Ta2CN(101) surface (I4_1/amd) / DFT (r2SCAN) / surface energy 1.88 J/m^2
CsAuHg(001) surface (Pnma) / DFT (r2SCAN) / surface energy 0.16 J/m^2
LuCrCoSi2(102) surface (P4/nmm) / DFT (r2SCAN) / surface energy 1.94 J/m^2
Re3B (R-3c), (11-23) surface / DFT (r2SCAN) / surface energy 2.57 J/m^2
Ti2W8Mn5(100) surface (P4_2/mnm) / DFT (r2SCAN) / surface energy 2.98 J/m^2
W3B(01-12) surface (R-3c) / DFT (r2SCAN) / surface energy 2.94 J/m^2
ZrSi2O6(21-30) surface (P-31m) / DFT (r2SCAN) / surface energy 1.62 J/m^2
Ag2BiSnO6(001) surface (C2) / DFT (r2SCAN) / surface energy 0.09 J/m^2